| formula | symmetry | theory | formation energy [eV per atom] |
|---|---|---|---|
| orthorhombic rubidium gold oxide (RbAuO2) | Cmcm, orthorhombic | r²SCAN | -0.88 |